Calculated properties

compound; case; functional; remark; lower limit of log10 r_uptake(Ru(0001)) − log10 r_uptake(InGaZnO4) at 150 °C; lower limit of log10 r_uptake(Ru(0001)) − log10 r_uptake(InGaZnO4) at 250 °C; lower limit of log10 r_uptake(Ru(0001)) − log10 r_uptake(InGaZnO4) at 350 °C; upper limit of the common logarithm of the uptake rate on Ru(0001) divided by that on InGaZnO4, 150 °C; upper limit of the common logarithm of the uptake rate on Ru(0001) divided by that on InGaZnO4, 250 °C; upper limit of the common logarithm of the uptake rate on Ru(0001) divided by that on InGaZnO4, 350 °C
bare Ru(0001) surface relative to amorphous InGaZnO4 with 6.9 OH nm⁻²; "initial uptake of tricarbonyl(trimethylenemethane)ruthenium after the inhibitor (dimethylamino)trimethylsilane (100 Pa; a layer with a one-molecule gap in each cell wherever it stays), partial pressure of the precursor: 10 Pa"; transition-state theory on rev-vdW-DF2//r2SCAN+rVV10 (no better than guessing on published processes); "this method missed its lab check on sticking probabilities; first steps on ideal surfaces, not a film's selectivity; one patch of a glass that a learned potential made; the limits are for a further step that takes 1 s or no time; the slab has a lower form; this approach missed its lab check on selectivity; uptake on InGaZnO4 is rough; uptake on Ru(0001) may be too high"; 24.3; 20.6; 18.0; 29.9; 25.1; 21.7